A surface Si atom (bonded to 3 Si, and to N of the adsorbate; 0.2 Å below the adsorbate-free surface's top heavy atom) beside reacted SiH3(NEt2) (split into SiH3 (on Si) and C4H10N (on Si)) on bare Si(100), with buckled dimers (p(2×2)) (coverage 0.85 per nm²) was studied in PBEsol ΔSCF on r2SCAN+rVV10 geometries (remark: its lab check passed, but had no case like this; other products may be lower), where its EB(Si 2p3/2) (adsorbate-free surface E_vac = 0, calibrated to one experimental line) equals 104.87 eV and its Si 2p3/2 binding energy shift relative to the substrate peak equals 0.53 eV.